First-principles data

GaAl₅N₆ in P3m1 was studied in r2SCAN meta-GGA, where its lowest optical phonon at the zone centre (negative if imaginary) equals 98.85 cm⁻¹, its mean lattice thermal conductivity at 300 K equals 140.3 W/(m K), its lattice thermal conductivity across the c axis at 300 K equals 178.8 W/(m K) and its mean lattice thermal conductivity at 300 K with a single isotope of each element equals 145.0 W/(m K). Within DFT (PBEsol), Ti₃Rh in Pm-3m (remark: doubtful) is found to have a lowest optical phonon at the zone centre (negative if imaginary) of 50.87 cm⁻¹. 1T-TiTe2 in P-3m1 was studied in r2SCAN+D3(BJ), where its lowest optical phonon at the zone centre (negative if imaginary) equals 103.5 cm⁻¹. Within MACE-MPA-0 (machine-learned potential), VRuIrGa in F-43m (at a pressure of 3 GPa) is found to have a lowest optical phonon at the zone centre (negative if imaginary) of 170.8 cm⁻¹. Within rVV10, ZrSe₂Cl₂ in P-1 is found to have a lowest optical phonon at the zone centre (negative if imaginary) of 62.75 cm⁻¹. Within MACE-MPA-0 (machine-learned potential), Ca₂AuO₂Br in R-3m is found to have a lowest optical phonon at the zone centre (negative if imaginary) of 61.12 cm⁻¹. HgGa₄P₄Se in R3m ((0001) plane strained biaxially by +1.5%) was studied in DFT (PBEsol), where its lowest optical phonon at the zone centre (negative if imaginary) equals 24.18 cm⁻¹. Within DFT (PBEsol), CrB-type NiB (sheared by +3% between the [010] and [100] axes) is found to have a lowest optical phonon at the zone centre (negative if imaginary) of 208.1 cm⁻¹. Within r2SCAN meta-GGA, ZrTiTa4Mo6 in C2/m (at 7.5 GPa) is found to have a lowest optical phonon at the zone centre (negative if imaginary) of 110.9 cm⁻¹. Within PET-MAD-S 1.6 (machine-learned potential), InNbF₆ in Fm-3m is found to have a lowest optical phonon at the zone centre (negative if imaginary) of -34.99 cm⁻¹. Within r2SCAN meta-GGA, Y₃CuSnS₇ in P6₃ (+3% biaxial strain in (0001), no Poisson relaxation) is found to have a lowest optical phonon at the zone centre (negative if imaginary) of 46.73 cm⁻¹, a mean electronic relative permittivity of 6.816 and a long-wavelength refractive index (mean over directions) of 2.611. Within DFT (PBEsol), SiSn in P63mc (+2% biaxial strain in the (0001) plane, other dimensions held) is found to have a lowest optical phonon at the zone centre (negative if imaginary) of 28.40 cm⁻¹. Within vdW-DF2, hexagonal diamond Sn in P63/mmc (-1% biaxial strain in the (0001) plane) is found to have a lowest optical phonon at the zone centre (negative if imaginary) of 27.05 cm⁻¹. Ag₄OSe in P4mm was studied in MACE-MPA-0 (machine-learned potential), where its lowest optical phonon at the zone centre (negative if imaginary) equals 25.63 cm⁻¹. Within PBEsol+D3(BJ)+SOC, SrAc₂S₂H₄ in I4/mmm is found to have a lowest optical phonon at the zone centre (negative if imaginary) of 59.43 cm⁻¹. Li₆YLuAs₄ in C2/m was studied in r2SCAN meta-GGA, where its lowest optical phonon at the zone centre (negative if imaginary) equals 84.84 cm⁻¹.